HSE06 predicts that GaAlNP (110) (space group Pmc2₁) (film thickness 6.1 Å) has a calculated band gap of 3.28 eV. vdW-DF2 predicts that a free-standing 2D crystal of HgPtCl₆ (space group C2/m) (number of layers: 1) has a calculated band gap of 1.16 eV. HSE06 predicts that MnCoGe (space group P6₃/mmc) has a calculated band gap of 0.00 eV. r2SCAN+rVV10 predicts that a free-standing 2D crystal of PtVMoSe₆ (space group Cm) (number of layers: 1) has a calculated band gap of 0.00 eV. HSEsol predicts that Sn₅Te₆ (110) (space group C2/m) (film thickness 6.2 Å) has a calculated band gap of 0.00 eV. r2SCAN gives Rh₄NiIn₅ (110) (space group P4/mmm) (film thickness 6.6 Å) a calculated band gap of 0.00 eV. HSE06 predicts that a (110) film of Co2AlSi (about 8 Å thick (on the ordered crystal's own axes), with Zn for the outermost Al) has a calculated band gap of 0.00 eV. HISS gives the (100) surface of ScRuPtSn (space group I-4m2) (6.4 Å film) a calculated band gap of 0.00 eV. HSE06 predicts that the (100) surface of LaFeSi3 (space group I4mm) (6.2 Å film) has a calculated band gap of 0.00 eV. LDA gives Ca₅ZnO₆ (010) (space group C2/m) (film thickness 14.9 Å) a calculated band gap of 2.17 eV. HSE06 gives the (110) facet of zinc oxide (ZnO) (space group I4/m) (film thickness 11.6 Å) a calculated band gap of 3.04 eV. Experimentally, bulk ZnO (phase not stated) has a band gap of 3.37 eV (direct, bulk, approximate). optB86b-vdW predicts that the (110) surface of ScHfRhCo (space group F-43m) (4.5 Å film) has a calculated band gap of 0.00 eV.